Relaxed structures from a DFT study of Si on C's site at the Si core of the basal 30° Shockley partial in SiC (P63mc)

They can include metastable forms and reference structures, such as a clean host or a free molecule. Learned potentials proposed many of the starting structures, and made any amorphous part.

The defect in the dipole's cell (C447Si449), relaxed in r2SCAN:
896
Lattice="19.1785 -20.1684 -0.681 18.2296 20.1684 0.7312 0 0 12.3107" pbc="T T T"
Si 11.866 0.264 0.049
Si 17.138 0.312 0.036
Si 20.812 -2.199 0.141
C 15.389 -0.33 0.091
C 17.274 -17.957 0.185
Si 20.836 -17.334 0.192
C 20.887 -15.444 0.246
C 20.894 -5.355 0.248
Si 19.102 -4.73 0.234
C 19.047 -2.835 0.164
C 24.44 -2.798 0.2
Si 15.488 -2.219 0.197
Si 26.217 -2.131 0.221
C 15.554 -15.433 0.278
Si 19.114 -14.81 0.255
C 19.141 -12.915 0.288
C 24.501 -12.932 0.314
Si 15.586 -12.286 0.32
Si 20.925 -12.293 0.29
C 15.593 -10.402 0.323
C 20.931 -10.402 0.303
Si 17.369 -9.772 0.302
Si 22.712 -9.771 0.324
C 17.361 -7.879 0.287
C 22.703 -7.871 0.319
Si 15.582 -7.259 0.3
Si 20.917 -7.247 0.287
C 15.561 -5.375 0.274
Si 13.78 -4.755 0.313
Si 24.476 -4.703 0.288
C 13.739 -2.862 0.278
Si 10.248 -2.318 0.338
C 13.807 -12.899 0.358
C 10.258 -10.383 0.424
C 26.288 -10.412 0.386
Si 12.038 -9.77 0.373
C 12.033 -7.888 0.356
Si 10.253 -7.282 0.416
Si 26.282 -7.23 0.394
C 10.249 -5.411 0.422
C 26.278 -5.324 0.36
Si 28.072 -9.778 0.453
C 28.068 -7.867 0.48
Si 8.479 -4.783 0.496
Si 29.901 -4.706 0.545
C 8.485 -2.905 0.536
C 31.679 -5.355 0.597
C 29.952 -2.806 0.599
Si 4.998 -2.221 0.65
Si 8.665 0.247 0.592
C 3.22 -2.844 0.665
Si 31.767 -2.192 0.682
C 5.074 -0.328 0.748
C 31.926 -0.297 0.809
Si 3.326 0.311 0.775
Si 35.429 0.321 0.831
Si 30.201 0.348 0.864
C 3.425 2.201 0.872
Si 7.05 2.784 0.938
C 8.846 2.113 0.99
C 30.216 2.255 1
Si 33.744 2.847 0.951
C 7.089 4.681 0.996
Si 5.303 5.334 0.964
Si 7.112 7.853 1.041
Si 28.498 3.019 1.098
C 28.501 4.864 1.139
Si 10.697 5.293 1.123
Si 32.02 5.379 1.059
C 10.69 7.207 1.125
Si 26.712 5.434 1.236
C 26.708 7.309 1.23
Si 12.473 7.848 1.207
Si 28.49 7.913 1.167
C 12.466 9.748 1.217
Si 24.926 10.405 1.226
C 24.928 12.285 1.222
Si 12.476 12.918 1.249
Si 25 0.422 1.306
C 24.981 2.307 1.284
C 12.496 4.681 1.26
C 23.174 4.772 1.321
Si 16.074 5.35 1.329
Si 21.397 5.384 1.344
C 16.051 7.246 1.285
C 21.38 7.274 1.31
Si 17.826 7.878 1.305
Si 23.152 7.904 1.284
C 17.818 9.767 1.293
C 23.149 9.783 1.265
Si 14.25 10.387 1.262
Si 19.596 10.403 1.292
C 14.256 12.288 1.282
C 19.604 12.295 1.299
Si 17.828 12.916 1.308
Si 23.158 12.912 1.269
C 17.854 14.805 1.339
C 23.174 14.794 1.3
Si 16.083 15.438 1.338
Si 21.41 15.432 1.336
C 14.337 2.189 1.426
C 19.701 2.219 1.432
Si 12.522 2.784 1.356
Si 17.913 2.839 1.431
Si 23.208 2.89 1.366
C 17.862 4.728 1.36
C 16.135 17.334 1.397
Si 17.925 17.964 1.415
C 23.298 -0.293 1.507
Si 19.797 0.322 1.539
C 18.009 19.859 1.492
C 18.051 -0.321 1.579
Si 14.448 0.298 1.604
C 19.933 -17.96 1.717
Si 18.169 -17.329 1.733
C 16.39 -2.846 1.736
C 21.729 -2.824 1.703
Si 18.146 -2.21 1.691
Si 23.504 -2.181 1.7
C 12.659 -0.352 1.696
C 18.216 -15.44 1.788
Si 16.448 -14.805 1.817
Si 21.792 -14.818 1.795
C 16.472 -12.912 1.85
C 21.818 -12.92 1.827
Si 18.252 -12.291 1.832
C 18.26 -10.403 1.839
Si 20.038 -9.771 1.839
C 14.695 -7.879 1.847
C 20.029 -7.875 1.828
Si 18.247 -7.253 1.819
C 18.224 -5.365 1.785
C 23.575 -5.357 1.818
Si 16.44 -4.739 1.795
Si 21.78 -4.722 1.781
C 27.24 -2.798 1.814
Si 12.826 -2.234 1.809
Si 12.926 -12.269 1.909
Si 23.606 -12.3 1.851
C 12.929 -10.393 1.903
C 23.609 -10.404 1.87
Si 14.703 -9.769 1.865
Si 25.393 -9.772 1.916
C 25.387 -7.862 1.924
Si 12.913 -7.264 1.883
Si 23.594 -7.248 1.861
C 12.893 -5.378 1.868
Si 11.113 -4.756 1.944
Si 27.211 -4.707 1.893
Si 9.364 -9.769 1.972
C 9.362 -7.894 1.961
Si 7.589 -7.272 2.021
Si 28.974 -7.244 2.037
C 7.598 -5.398 2.045
C 11.065 -2.831 1.952
C 28.991 -5.346 2.054
Si 5.838 -4.748 2.105
Si 7.665 -2.259 2.117
Si 29.071 -2.165 2.14
Si 32.584 -4.725 2.16
C 5.876 -2.855 2.163
C 32.636 -2.826 2.226
Si 2.349 -2.208 2.215
C 7.826 -0.368 2.195
Si 27.87 0.666 2.236
Si 34.436 -2.202 2.264
C 2.422 -0.314 2.292
Si 0.671 0.318 2.313
Si 6.025 0.286 2.276
C 29.404 -0.301 2.406
C 34.533 -0.306 2.361
Si 32.777 0.328 2.393
C 6.125 2.173 2.444
Si 4.344 2.817 2.428
C 32.85 2.22 2.486
C 4.394 4.71 2.486
Si 9.78 2.724 2.62
Si 31.098 2.865 2.552
C 9.79 4.642 2.626
C 31.127 4.755 2.605
Si 8 5.305 2.559
C 8.008 7.215 2.586
C 27.654 2.449 2.662
Si 29.374 5.431 2.684
C 29.379 7.306 2.698
Si 9.793 7.842 2.654
C 9.789 9.747 2.681
Si 11.573 10.383 2.747
Si 25.85 2.914 2.819
C 25.826 4.796 2.796
Si 13.394 5.327 2.801
Si 24.052 5.407 2.845
C 13.375 7.227 2.761
C 24.043 7.291 2.821
Si 15.153 7.865 2.812
Si 20.49 7.892 2.846
Si 25.817 7.913 2.776
C 15.145 9.757 2.807
C 20.484 9.776 2.83
C 25.815 9.785 2.757
Si 16.926 10.395 2.829
Si 22.261 10.408 2.809
C 11.577 12.288 2.774
C 16.933 12.291 2.842
C 22.267 12.295 2.811
Si 15.154 12.914 2.831
Si 20.495 12.917 2.839
C 11.605 2.134 2.898
C 22.355 2.244 2.935
C 15.189 4.713 2.869
C 20.522 4.743 2.895
Si 18.741 5.364 2.892
C 18.718 7.258 2.851
C 15.18 14.806 2.862
C 20.517 14.803 2.87
Si 18.75 15.436 2.887
C 18.797 17.33 2.944
C 17.033 2.207 2.979
Si 15.236 2.824 2.953
Si 20.571 2.853 2.956
C 15.399 -0.334 3.135
C 20.692 -0.309 3.099
Si 26.139 -0.281 3.081
Si 17.143 0.311 3.093
Si 22.437 0.346 3.052
C 19.047 -2.834 3.244
Si 20.813 -2.199 3.221
C 17.273 -17.957 3.263
Si 20.838 -17.334 3.268
C 20.888 -15.444 3.323
Si 19.114 -14.81 3.332
C 15.562 -5.375 3.348
C 20.894 -5.358 3.327
Si 19.103 -4.73 3.313
C 13.74 -2.866 3.334
C 24.414 -2.857 3.285
Si 15.489 -2.222 3.261
Si 11.789 0.254 3.297
C 15.555 -15.433 3.355
C 13.808 -12.9 3.436
C 19.141 -12.915 3.365
C 24.499 -12.929 3.392
Si 15.586 -12.286 3.396
Si 20.925 -12.293 3.367
C 15.593 -10.402 3.398
C 20.931 -10.403 3.381
Si 12.038 -9.77 3.449
Si 17.37 -9.772 3.379
Si 22.712 -9.772 3.404
C 12.033 -7.889 3.433
C 17.362 -7.88 3.362
C 22.704 -7.872 3.4
Si 15.583 -7.26 3.377
Si 20.917 -7.249 3.366
C 26.284 -5.321 3.445
Si 13.782 -4.757 3.385
Si 24.453 -4.741 3.366
Si 26.269 -2.418 3.362
C 10.257 -10.383 3.503
C 26.288 -10.414 3.465
Si 28.072 -9.781 3.531
Si 10.253 -7.283 3.485
Si 26.285 -7.233 3.474
C 10.248 -5.413 3.492
C 28.07 -7.871 3.557
Si 8.476 -4.789 3.584
Si 29.895 -4.715 3.63
C 8.473 -2.916 3.646
Si 10.228 -2.316 3.598
C 31.676 -5.357 3.677
C 3.221 -2.844 3.736
C 29.938 -2.814 3.698
Si 5 -2.221 3.719
Si 31.755 -2.191 3.775
C 5.083 -0.327 3.791
Si 3.331 0.311 3.833
Si 8.592 0.261 3.841
C 31.885 -0.297 3.934
Si 35.43 0.321 3.912
C 3.429 2.2 3.946
Si 30.131 0.346 3.996
Si 7.035 2.8 4.023
Si 33.743 2.846 4.03
Si 5.299 5.339 4.042
C 8.811 2.137 4.086
C 30.21 2.24 4.097
C 7.082 4.691 4.075
Si 32.021 5.378 4.138
Si 7.111 7.852 4.119
C 10.216 -0.507 4.161
Si 28.483 2.948 4.215
C 28.491 4.82 4.24
Si 10.699 5.293 4.197
C 10.691 7.206 4.202
Si 28.489 7.914 4.246
C 12.502 4.686 4.331
Si 26.713 5.425 4.316
C 26.71 7.304 4.307
Si 12.473 7.847 4.285
C 12.467 9.746 4.295
C 23.149 9.783 4.343
Si 14.25 10.386 4.34
Si 24.926 10.406 4.303
C 24.929 12.287 4.299
Si 12.476 12.915 4.327
Si 23.158 12.912 4.345
C 24.963 2.328 4.429
Si 12.535 2.794 4.427
C 17.861 4.727 4.439
C 23.168 4.78 4.402
Si 16.073 5.348 4.408
Si 21.394 5.388 4.422
C 16.05 7.245 4.363
C 21.379 7.277 4.388
Si 17.826 7.878 4.383
Si 23.152 7.904 4.362
C 17.817 9.766 4.371
Si 19.596 10.402 4.371
C 14.256 12.287 4.36
C 19.604 12.295 4.378
Si 17.828 12.916 4.386
C 17.854 14.805 4.417
C 23.174 14.795 4.373
Si 16.083 15.437 4.416
Si 21.411 15.433 4.412
C 14.354 2.191 4.497
C 19.698 2.218 4.512
Si 17.91 2.837 4.509
Si 23.197 2.901 4.46
C 16.136 17.332 4.476
Si 17.926 17.963 4.493
C 23.291 -0.294 4.634
Si 19.787 0.321 4.621
C 18.009 19.858 4.572
C 18.033 -0.32 4.66
Si 14.533 0.297 4.665
Si 24.973 0.463 4.724
C 19.936 -17.961 4.794
Si 18.171 -17.33 4.811
C 16.379 -2.843 4.814
C 21.724 -2.826 4.783
Si 18.139 -2.21 4.769
Si 23.497 -2.187 4.781
C 12.845 -0.367 4.753
C 18.218 -15.44 4.866
Si 16.449 -14.804 4.895
Si 21.79 -14.814 4.873
C 16.472 -12.911 4.927
C 21.817 -12.917 4.905
Si 18.252 -12.29 4.909
Si 23.605 -12.3 4.929
C 18.259 -10.402 4.917
Si 14.708 -9.774 4.942
Si 20.038 -9.771 4.917
C 14.706 -7.891 4.925
C 20.029 -7.875 4.906
Si 18.245 -7.254 4.897
Si 23.594 -7.25 4.947
C 12.927 -5.417 4.945
C 18.22 -5.365 4.862
C 23.573 -5.361 4.912
Si 16.435 -4.737 4.874
Si 21.778 -4.724 4.861
Si 12.872 -2.261 4.883
Si 12.927 -12.269 4.985
C 12.93 -10.392 4.981
C 23.609 -10.404 4.95
Si 25.393 -9.772 4.995
C 9.365 -7.885 5.039
C 25.387 -7.863 5.005
Si 12.93 -7.283 4.96
Si 11.153 -4.836 5.018
Si 27.2 -4.724 5.024
C 11.166 -3.007 5.021
C 27.215 -2.83 4.974
Si 9.366 -9.764 5.05
Si 7.588 -7.274 5.1
Si 28.973 -7.249 5.116
C 7.59 -5.402 5.125
C 28.986 -5.353 5.137
Si 5.829 -4.754 5.183
Si 32.586 -4.728 5.238
C 5.843 -2.869 5.242
Si 7.601 -2.251 5.199
Si 29.025 -2.171 5.23
C 32.642 -2.833 5.303
Si 2.356 -2.209 5.292
Si 34.439 -2.203 5.341
C 7.614 -0.358 5.295
C 2.441 -0.314 5.368
C 34.538 -0.307 5.438
Si 0.679 0.317 5.39
Si 5.929 0.302 5.368
C 29.152 -0.274 5.494
Si 32.787 0.33 5.468
C 6.101 2.187 5.524
Si 4.334 2.829 5.508
C 32.854 2.221 5.565
Si 31.101 2.865 5.629
C 4.388 4.718 5.564
Si 8.002 5.305 5.637
Si 9.798 2.737 5.688
C 9.796 4.649 5.703
C 31.13 4.755 5.682
C 8.008 7.216 5.664
Si 9.793 7.841 5.732
C 27.581 2.379 5.758
Si 29.376 5.432 5.757
C 13.374 7.225 5.841
C 29.38 7.306 5.774
C 9.789 9.746 5.76
C 25.816 9.787 5.834
Si 11.573 10.382 5.825
C 10.242 -0.515 5.9
Si 25.833 2.963 5.916
C 25.824 4.824 5.883
Si 13.391 5.323 5.882
Si 24.048 5.415 5.925
C 18.719 7.258 5.929
C 24.041 7.296 5.899
Si 15.153 7.864 5.89
Si 20.491 7.891 5.925
Si 25.819 7.913 5.852
C 15.144 9.756 5.886
C 20.485 9.776 5.908
Si 16.925 10.394 5.907
Si 22.262 10.408 5.887
C 11.576 12.287 5.852
C 16.933 12.29 5.92
C 22.269 12.296 5.888
Si 15.155 12.912 5.909
Si 20.496 12.918 5.917
C 15.182 14.804 5.94
C 20.519 14.804 5.947
C 11.636 2.153 5.957
C 22.343 2.235 6.019
Si 15.232 2.823 6.034
Si 20.566 2.853 6.037
C 15.187 4.712 5.95
C 20.522 4.742 5.973
Si 18.741 5.364 5.97
Si 18.752 15.437 5.965
C 18.801 17.331 6.022
C 25.928 -0.29 6.144
Si 22.409 0.336 6.149
Si 27.578 0.556 6.127
C 17.03 2.207 6.061
C 15.39 -0.33 6.246
C 20.674 -0.314 6.187
Si 11.866 0.264 6.204
Si 17.138 0.312 6.192
C 17.274 -17.957 6.341
Si 20.837 -17.334 6.347
C 19.043 -2.837 6.321
Si 20.806 -2.202 6.3
C 15.556 -15.432 6.433
C 20.888 -15.444 6.401
Si 19.115 -14.809 6.41
C 19.141 -12.915 6.443
Si 20.925 -12.293 6.446
C 17.362 -7.879 6.442
Si 20.917 -7.249 6.445
C 15.561 -5.375 6.429
C 20.892 -5.358 6.407
Si 19.101 -4.731 6.39
Si 24.469 -4.713 6.446
C 13.739 -2.862 6.433
C 24.425 -2.813 6.358
Si 15.488 -2.219 6.352
Si 26.201 -2.154 6.385
C 13.808 -12.899 6.513
C 24.501 -12.932 6.47
Si 15.587 -12.286 6.475
C 15.593 -10.402 6.478
C 20.931 -10.402 6.459
C 26.288 -10.413 6.544
Si 12.038 -9.769 6.528
Si 17.37 -9.772 6.457
Si 22.712 -9.771 6.484
C 12.034 -7.888 6.511
C 22.703 -7.872 6.482
Si 15.582 -7.26 6.455
C 26.274 -5.334 6.539
Si 13.781 -4.754 6.468
Si 10.248 -2.318 6.493
C 10.258 -10.382 6.579
Si 28.072 -9.78 6.61
C 28.068 -7.87 6.638
Si 10.253 -7.281 6.571
Si 26.281 -7.236 6.561
C 10.249 -5.41 6.577
Si 8.479 -4.783 6.651
Si 29.9 -4.711 6.705
C 8.486 -2.905 6.691
Si 8.666 0.247 6.747
C 31.678 -5.357 6.754
C 3.221 -2.844 6.82
C 29.946 -2.812 6.762
Si 4.999 -2.221 6.805
Si 31.758 -2.195 6.843
C 5.075 -0.328 6.903
Si 3.327 0.311 6.93
C 31.882 -0.298 6.982
Si 30.139 0.341 7.047
Si 35.43 0.321 6.988
C 3.426 2.201 7.027
C 8.847 2.113 7.145
Si 7.05 2.784 7.093
Si 33.745 2.847 7.107
Si 5.303 5.334 7.119
C 30.201 2.242 7.164
C 7.089 4.681 7.151
Si 32.022 5.379 7.215
Si 7.112 7.853 7.198
Si 28.479 2.975 7.279
C 28.493 4.834 7.308
Si 10.697 5.293 7.279
C 10.69 7.206 7.281
Si 28.491 7.916 7.323
C 12.496 4.681 7.416
Si 26.715 5.438 7.396
C 16.051 7.246 7.441
C 26.712 7.312 7.387
Si 12.472 7.848 7.363
Si 23.152 7.904 7.44
C 12.466 9.747 7.374
C 17.818 9.766 7.449
C 23.149 9.783 7.421
Si 14.25 10.386 7.418
Si 19.596 10.402 7.448
Si 24.926 10.406 7.381
C 14.256 12.287 7.438
C 24.928 12.286 7.377
Si 12.475 12.916 7.405
Si 23.158 12.912 7.424
C 24.991 2.259 7.48
Si 12.521 2.784 7.511
Si 23.215 2.871 7.534
C 17.861 4.728 7.517
C 23.18 4.76 7.479
Si 16.074 5.35 7.485
Si 21.401 5.378 7.5
C 21.383 7.27 7.465
Si 17.826 7.878 7.461
C 19.604 12.295 7.455
Si 17.828 12.915 7.464
C 17.855 14.805 7.494
C 23.174 14.794 7.455
Si 16.084 15.437 7.494
Si 21.411 15.432 7.492
C 14.337 2.189 7.581
C 19.695 2.218 7.591
Si 17.91 2.839 7.587
C 16.137 17.332 7.553
Si 17.926 17.963 7.57
C 18.009 19.858 7.648
C 18.044 -0.322 7.74
C 23.328 -0.296 7.704
Si 19.786 0.322 7.705
Si 25.064 0.353 7.653
Si 18.143 -2.21 7.848
Si 14.446 0.298 7.758
C 19.934 -17.96 7.871
Si 18.171 -17.328 7.887
C 18.218 -15.439 7.943
C 18.222 -5.366 7.941
Si 21.778 -4.721 7.939
C 16.388 -2.847 7.892
C 21.723 -2.824 7.861
Si 23.494 -2.184 7.86
C 12.658 -0.352 7.851
Si 16.45 -14.803 7.971
Si 21.793 -14.818 7.95
C 16.473 -12.911 8.005
C 21.818 -12.92 7.983
Si 18.253 -12.29 7.987
Si 23.606 -12.3 8.007
C 18.26 -10.402 7.995
C 23.608 -10.405 8.028
Si 14.704 -9.768 8.02
Si 20.038 -9.77 7.995
C 14.695 -7.878 8.002
C 20.029 -7.874 7.985
Si 12.914 -7.263 8.038
Si 18.246 -7.253 7.975
Si 23.595 -7.239 8.025
C 12.893 -5.377 8.023
C 23.578 -5.341 7.987
Si 16.439 -4.739 7.951
C 27.206 -2.731 7.993
Si 12.826 -2.234 7.965
Si 12.927 -12.269 8.062
C 12.929 -10.392 8.058
Si 9.364 -9.767 8.127
Si 25.392 -9.771 8.075
C 9.362 -7.892 8.116
C 25.384 -7.863 8.087
Si 11.113 -4.756 8.099
Si 27.19 -4.667 8.074
C 11.065 -2.831 8.107
Si 7.589 -7.272 8.176
Si 28.966 -7.233 8.193
C 7.598 -5.397 8.2
C 28.977 -5.327 8.212
Si 5.838 -4.748 8.26
Si 32.585 -4.726 8.316
C 5.876 -2.855 8.318
Si 7.665 -2.259 8.272
Si 29.055 -2.165 8.3
C 32.638 -2.828 8.38
Si 2.35 -2.208 8.37
Si 34.437 -2.202 8.418
C 7.826 -0.368 8.351
C 2.424 -0.314 8.446
Si 6.026 0.286 8.432
C 34.528 -0.306 8.513
Si 0.673 0.318 8.467
Si 32.77 0.33 8.544
Si 27.643 0.556 8.494
C 29.281 -0.295 8.595
C 6.125 2.173 8.6
C 32.849 2.222 8.638
Si 4.344 2.817 8.583
C 4.394 4.71 8.642
Si 31.097 2.865 8.704
Si 8 5.304 8.715
C 8.008 7.215 8.741
C 27.621 2.379 8.844
Si 9.779 2.724 8.776
C 9.79 4.642 8.782
C 31.13 4.756 8.757
Si 29.376 5.429 8.836
Si 9.793 7.843 8.81
C 9.788 9.747 8.838
C 13.375 7.228 8.917
C 29.38 7.306 8.851
Si 25.818 7.914 8.931
C 25.815 9.786 8.912
Si 11.57 10.386 8.903
C 11.571 12.294 8.93
Si 25.853 2.931 8.978
C 15.188 4.713 9.025
C 25.83 4.804 8.951
Si 13.393 5.327 8.957
Si 18.742 5.363 9.047
Si 24.054 5.405 9
C 18.72 7.257 9.007
C 24.044 7.29 8.976
Si 15.153 7.865 8.968
Si 20.492 7.888 9.002
C 15.144 9.757 8.963
C 20.485 9.774 8.985
Si 16.926 10.395 8.985
Si 22.261 10.407 8.964
C 16.933 12.291 8.998
C 22.268 12.294 8.966
Si 15.154 12.913 8.987
Si 20.496 12.917 8.994
C 15.181 14.806 9.017
C 20.518 14.803 9.025
Si 18.751 15.436 9.042
C 11.605 2.134 9.054
C 17.03 2.207 9.135
C 22.347 2.234 9.092
Si 15.234 2.824 9.109
Si 20.568 2.851 9.113
C 20.524 4.74 9.051
C 18.798 17.329 9.099
C 26.066 -0.242 9.163
Si 17.136 0.311 9.25
Si 22.434 0.338 9.218
C 15.394 -0.335 9.29
C 20.688 -0.31 9.259
C 17.275 -17.956 9.415
Si 20.838 -17.334 9.423
C 19.045 -2.834 9.401
C 24.448 -2.787 9.431
Si 15.487 -2.222 9.417
Si 20.809 -2.198 9.379
C 15.557 -15.431 9.508
C 20.889 -15.444 9.479
Si 19.115 -14.81 9.488
C 19.141 -12.914 9.521
C 24.5 -12.929 9.547
Si 20.925 -12.292 9.523
C 20.931 -10.401 9.537
Si 17.37 -9.772 9.534
C 17.361 -7.879 9.518
Si 15.582 -7.26 9.532
Si 20.916 -7.247 9.523
C 15.561 -5.375 9.504
C 20.893 -5.355 9.485
Si 13.781 -4.757 9.541
Si 19.101 -4.73 9.469
Si 24.479 -4.692 9.521
C 13.739 -2.867 9.49
Si 26.24 -2.116 9.456
Si 11.789 0.254 9.452
C 13.81 -12.898 9.589
Si 15.588 -12.285 9.551
C 15.594 -10.401 9.553
C 26.289 -10.413 9.621
Si 12.038 -9.768 9.604
Si 22.713 -9.769 9.56
C 12.034 -7.888 9.588
C 22.703 -7.867 9.557
Si 10.253 -7.283 9.64
Si 26.284 -7.22 9.631
C 10.248 -5.413 9.647
C 26.281 -5.306 9.602
C 10.257 -10.379 9.656
Si 28.071 -9.776 9.687
C 28.067 -7.863 9.714
Si 8.476 -4.789 9.74
C 31.675 -5.355 9.831
Si 29.896 -4.706 9.784
C 8.473 -2.916 9.802
C 29.941 -2.808 9.847
Si 10.228 -2.316 9.754
C 3.221 -2.843 9.892
Si 5 -2.221 9.874
Si 31.755 -2.188 9.925
C 5.084 -0.327 9.947
Si 3.331 0.311 9.988
Si 8.592 0.261 9.997
C 31.876 -0.293 10.073
Si 35.434 0.322 10.061
Si 30.12 0.355 10.135
C 3.429 2.2 10.102
C 8.811 2.136 10.242
C 30.211 2.247 10.245
Si 7.035 2.8 10.178
Si 33.746 2.85 10.181
C 7.082 4.691 10.231
Si 5.299 5.339 10.197
C 10.216 -0.507 10.317
Si 32.024 5.381 10.29
Si 7.112 7.853 10.275
Si 28.483 2.948 10.358
C 28.493 4.821 10.384
Si 10.699 5.293 10.353
C 10.691 7.207 10.357
Si 12.473 7.849 10.44
Si 28.49 7.919 10.398
C 24.995 2.273 10.539
C 12.501 4.686 10.487
Si 26.718 5.433 10.467
C 16.051 7.245 10.518
C 21.383 7.27 10.543
C 26.713 7.309 10.461
Si 17.826 7.877 10.538
Si 23.153 7.904 10.516
C 12.466 9.749 10.451
C 17.818 9.766 10.526
C 23.149 9.783 10.498
Si 14.249 10.388 10.496
Si 19.596 10.402 10.525
Si 24.926 10.407 10.459
C 14.255 12.288 10.516
C 19.604 12.294 10.533
C 24.929 12.287 10.454
Si 12.474 12.919 10.483
Si 17.829 12.915 10.542
Si 23.159 12.913 10.5
C 23.175 14.795 10.528
Si 25.122 0.38 10.646
Si 12.534 2.794 10.583
Si 23.218 2.872 10.604
C 17.86 4.727 10.594
C 23.18 4.761 10.555
Si 16.073 5.349 10.563
Si 21.402 5.379 10.576
C 17.855 14.805 10.572
Si 16.085 15.437 10.571
Si 21.411 15.433 10.567
C 16.138 17.332 10.629
Si 17.927 17.964 10.647
C 14.353 2.191 10.653
C 19.694 2.218 10.666
Si 17.908 2.837 10.664
C 18.012 19.859 10.724
C 18.027 -0.32 10.814
C 23.364 -0.282 10.753
Si 14.531 0.297 10.822
Si 19.778 0.322 10.774
C 19.936 -17.961 10.949
C 21.733 -2.818 10.935
Si 18.137 -2.209 10.925
Si 23.506 -2.17 10.93
C 12.843 -0.367 10.909
Si 18.17 -17.33 10.965
C 18.217 -15.44 11.021
Si 16.448 -14.804 11.05
Si 21.789 -14.814 11.029
C 18.219 -5.365 11.018
Si 16.434 -4.737 11.029
Si 21.783 -4.717 11.015
C 16.378 -2.843 10.97
Si 12.871 -2.261 11.039
C 16.471 -12.911 11.083
C 21.817 -12.917 11.061
Si 12.929 -12.265 11.139
Si 18.252 -12.29 11.065
Si 23.606 -12.3 11.084
C 12.931 -10.389 11.136
C 18.259 -10.402 11.072
C 23.609 -10.404 11.104
Si 14.709 -9.773 11.098
Si 20.038 -9.77 11.073
Si 25.393 -9.77 11.149
C 14.706 -7.891 11.08
C 20.027 -7.874 11.061
Si 12.93 -7.283 11.116
Si 18.244 -7.253 11.052
Si 23.597 -7.236 11.098
C 12.927 -5.417 11.101
C 23.582 -5.337 11.058
Si 27.19 -4.663 11.148
C 27.201 -2.732 11.071
Si 9.366 -9.764 11.206
C 9.365 -7.885 11.194
C 25.385 -7.86 11.156
Si 11.153 -4.836 11.174
C 11.166 -3.007 11.177
Si 7.588 -7.274 11.256
Si 28.966 -7.232 11.271
C 7.59 -5.402 11.28
C 28.975 -5.327 11.289
Si 5.829 -4.754 11.338
Si 32.587 -4.726 11.391
C 5.843 -2.869 11.398
Si 7.601 -2.251 11.354
Si 2.356 -2.209 11.447
Si 29.033 -2.15 11.375
C 32.645 -2.831 11.453
Si 34.441 -2.201 11.493
C 7.614 -0.358 11.451
C 2.441 -0.314 11.523
Si 0.679 0.317 11.545
Si 5.929 0.302 11.523
C 29.194 -0.262 11.64
C 34.547 -0.306 11.583
Si 32.8 0.333 11.605
C 6.101 2.187 11.68
C 32.858 2.225 11.713
Si 4.333 2.829 11.664
C 4.388 4.718 11.72
Si 9.798 2.737 11.843
Si 31.108 2.874 11.774
C 31.133 4.762 11.832
Si 8.002 5.306 11.792
C 8.009 7.216 11.819
C 27.596 2.406 11.901
C 9.796 4.649 11.858
Si 29.381 5.444 11.899
C 29.382 7.315 11.923
Si 9.793 7.843 11.887
C 9.788 9.748 11.914
Si 25.839 2.96 12.034
C 25.825 4.822 12.023
Si 13.391 5.324 12.037
C 13.374 7.226 11.995
Si 15.153 7.864 12.045
Si 25.818 7.914 12.007
C 15.144 9.757 12.04
C 25.816 9.787 11.989
Si 11.57 10.387 11.98
Si 22.262 10.408 12.042
C 11.571 12.295 12.007
C 22.269 12.296 12.043
C 10.242 -0.515 12.055
C 11.636 2.153 12.113
C 15.187 4.712 12.105
C 20.524 4.742 12.127
Si 18.742 5.364 12.124
Si 24.049 5.414 12.076
C 18.719 7.258 12.084
C 24.041 7.295 12.053
Si 20.492 7.89 12.079
C 20.485 9.775 12.062
Si 16.925 10.394 12.062
C 16.933 12.29 12.075
Si 15.155 12.913 12.064
Si 20.496 12.918 12.072
C 15.183 14.805 12.094
C 20.519 14.804 12.102
Si 18.752 15.437 12.12
C 25.98 -0.263 12.168
Si 27.63 0.582 12.241
C 17.03 2.207 12.217
C 22.347 2.236 12.163
Si 15.231 2.823 12.189
Si 20.569 2.853 12.187
C 18.8 17.331 12.177
C 20.682 -0.311 12.318
Si 22.424 0.337 12.265
